First-principles data

Measurements on Ag (Fm-3m) find a mean surface energy of 1.12 J/m² (solid at melting point). With DFT (PBE), we obtain for a (110) slab of fcc metallic silver (13.2 Å thick film) a surface energy of 0.85 J/m2.

Calculations on the (11-20) surface of Ag2BrI [R3m] (6.7 Å film) with RPBE+D3 (remark: doubtful: it includes the strain energy of another functional's geometry) yield a surface energy of 0.15 J/m2.

With rSCAN, we obtain for a (100) slab of ordered MgSe0.4Te0.6 [C2/m] (9.2 Å thick film) (remark: doubtful: it includes the strain energy of another functional's geometry) a surface energy of 0.32 J/m2.

With DFT-LDA, we obtain for a (0001) slab of hexagonal tantalum disilicide (8.7 Å thick film) (remark: doubtful: it includes the strain energy of another functional's geometry) a surface energy of 2.69 J/m2.

Calculations on a (11-20) slab of ordered SrClBr0.5I0.5 [R3m] (7.2 Å thick film) with DFT (PBE) yield a surface energy of 0.26 J/m2.

With DFT (PBE), we obtain for a (100) slab of LaSi2NbO8 [I-4m2] (6.9 Å thick film) (remark: doubtful: it includes the strain energy of another functional's geometry) a surface energy of 0.35 J/m2.

With DFT (PBE), we obtain for a (11-20) slab of Cd2HgS2Te [P3m1] (6.4 Å thick film) (remark: doubtful: it includes the strain energy of another functional's geometry) a surface energy of 0.22 J/m2.

With r2SCAN+D3(BJ), we obtain for a (11-20) slab of ordered NaLiTe0.5Se0.5 [R3m] (7.1 Å thick film) (remark: doubtful: it includes the strain energy of another functional's geometry) a surface energy of 0.42 J/m2.

Calculations on a (100) slab of ordered Sn0.5Ge0.5O2 [Pmn2_1] (9.3 Å thick film) with SCAN (remark: doubtful: it includes the strain energy of another functional's geometry) yield a surface energy of 1.98 J/m2.

Calculations on a (010) slab of ordered Al0.5Ga0.5As [Cm] (9.9 Å thick film) with PW91 (remark: doubtful: it includes the strain energy of another functional's geometry) yield a surface energy of 0.57 J/m2.

Calculations on a (010) slab of α-divanadium pentoxide (5.8 Å thick film) with PET-MAD-S 1.6 (machine-learned potential) yield a surface energy of 0.73 J/m2.

With PET-OMAD-S (machine-learned potential), we obtain for a (11-20) slab of PbSnS2 [R-3m] (8.4 Å thick film) a surface energy of 0.29 J/m2.

With PET-OMAD-S+D3(BJ) (machine-learned potential), we obtain for a (010) slab of ordered In0.5Ga0.25Al0.25Sb [Cm] (4.5 Å thick film) a surface energy of 0.65 J/m2.

Calculations on a (11-20) slab of B3As2Sb [P3m1] (7.0 Å thick film) with DFT (PBEsol) yield a surface energy of 1.40 J/m2.

With PET-OMAD-S (machine-learned potential), we obtain for a (0001) slab of hcp scandium [P6_3/mmc] (10.3 Å thick film) a surface energy of 1.16 J/m2.

With DFT (PBE), we obtain for a (001) slab of Ba2CuO3 [Immm] (19.4 Å thick film) a surface energy of 0.46 J/m2.

Calculations on a (11-20) slab of TaN (tantalum(III) nitride) [P-6m2] (8.7 Å thick film) with LDA (VWN) (remark: doubtful: it includes the strain energy of another functional's geometry) yield a surface energy of 3.66 J/m2.

Calculations on the (010) surface of TiPtSi [Pnma] (5.7 Å film) with DFT (PBEsol) yield a surface energy of 2.52 J/m2.

Calculations on the (11-20) surface of RbSbF6 [R-3] (7.7 Å film) with DFT-LDA (remark: doubtful: it includes the strain energy of another functional's geometry) yield a surface energy of 0.19 J/m2.

Calculations on a (100) slab of TiGeSb [P4/nmm] (3.7 Å thick film) with DFT (PBEsol) yield a surface energy of 1.30 J/m2.

With DFT (PBE), we obtain for a (110) slab of TiNbGe4 [F222] (6.6 Å thick film) a surface energy of 1.31 J/m2.

Calculations on a (010) slab of ordered In0.5Ga0.25Al0.25As [Cm] (10.5 Å thick film) with PET-OMAD-S (machine-learned potential) yield a surface energy of 0.59 J/m2.

With DFT (PBE), we obtain for a (100) slab of LiCuS2 [Pnnm] (11.7 Å thick film) (remark: doubtful: it includes the strain energy of another functional's geometry) a surface energy of 0.23 J/m2.

Calculations on a (100) slab of PrAg2Si2 [I4/mmm] (4.2 Å thick film) with DFT (PBE) yield a surface energy of 1.15 J/m2.